Compound & Space group & Method & Remark & Result \\
\hline
La2Ir2Cu & C2/m & PBEsol & doubtful: it relaxed to a cell whose proportions differ from the given one's by over 8% & DOS within ~0.4 eV of EF 0.623 states/eV per atom \\
Hf6InGaN & P3m1 & r2SCAN+D3(BJ) & - & average volume per atom 18.6 A^3/atom \\